DFT results

Formula  Symmetry  System  Theory  Remark  Result
(001) K2NiF4-type SRO214 surface  -  12.7 Å slab  v2-sregTM  -  density of electronic states g(E) within roughly 0.2 eV on either side of the Fermi level 0.525 states/eV per atom
Fe2Pd8Sb  C2/m  (001) surface, 11.8 Å film  DFT-HSE06  -  density of electronic states g(E) within roughly 0.2 eV on either side of the Fermi level 0.281 states/eV per atom; spin polarisation of the electronic states near the Fermi level -6.35 %; largest local magnetic moment (spin contribution) 3.648 Bohr magnetons
(110) W$_3$Ta$_2$ surface  P4/mmm  9.0 Å slab  DFT-HSE06  -  density of electronic states g(E) within roughly 0.2 eV on either side of the Fermi level 0.553 states/eV per atom
GaCoTi$_2$  P4/mmm  -  WC  -  density of electronic states g(E) within roughly 0.2 eV on either side of the Fermi level 1.166 states/eV per atom; mean magnitude of the group velocity on the Fermi surface 1.958 10⁵ m/s
Nb$_4$TaCN$_4$  I4mm  -  DFT-HSE06  -  density of electronic states g(E) within roughly 0.2 eV on either side of the Fermi level 0.326 states/eV per atom
Au2In2Bi  Cmc21  -  DFT-r2SCAN  -  density of electronic states g(E) within roughly 0.2 eV on either side of the Fermi level 0.310 states/eV per atom
CaPd2Sn  -  (100) film, about 8 Å thick (on the ordered crystal's own axes), with Ge for the outermost Sn  DFT-PBEsol  -  density of electronic states g(E) within roughly 0.2 eV on either side of the Fermi level 0.521 states/eV per atom
(100) PtMgBaGe$_2$ surface  I$\bar{4}$m2  4.4 Å slab  DFT-r2SCAN  doubtful  density of electronic states g(E) within roughly 0.2 eV on either side of the Fermi level 0.466 states/eV per atom
(110) Zr$_5$Sc$_4$ surface  I4/mmm  6.7 Å slab  DFT-PBEsol  -  density of electronic states g(E) within roughly 0.2 eV on either side of the Fermi level 1.753 states/eV per atom
VNbSb$_4$  Cm  -  vdW-DF2  -  density of electronic states g(E) within roughly 0.2 eV on either side of the Fermi level 0.213 states/eV per atom
(001) TaGe surface  P2$_1$3  5.1 Å slab  HSE12  -  density of electronic states g(E) within roughly 0.2 eV on either side of the Fermi level 0.357 states/eV per atom
VSn3SSe7  Pm  sheet, 1 layer  DFT (LDA)  -  density of electronic states g(E) within roughly 0.2 eV on either side of the Fermi level 0.301 states/eV per atom; spin polarisation of the electronic states near the Fermi level 60.85 %; largest local magnetic moment (spin contribution) 0.972 Bohr magnetons